First-principles data

a collision-limit estimate on ωB97M-V//PBE0-D3(BJ) run on gas-phase reaction SnF4(py) → SnF4 + pyridine, py: pyridine (remark: not checked against measurements) finished: upper bound on log10(k∞/s⁻¹) at 200 °C = 4.1, upper bound on log10(k∞/s⁻¹) at 300 °C = 6.5, upper bound on log10(k∞/s⁻¹) at 400 °C = 8.2
r2SCAN+rVV10 run on Ge(100)-(2×1):H with one H per dimer atom, etch step (*Ge)2(*GeH)GeF + HF(g) → (*Ge)(*GeH)GeF2 + *GeH (HF breaking the Ge-Ge back bond), computational cell spanning 1.28 nm² in the surface plane (remark: this method missed its lab check on barriers) finished: activation energy from the adsorbed state = 1.70 eV, saddle-point energy relative to the separated-reactant asymptote = 1.14 eV, activation energy of the reverse reaction = 1.15 eV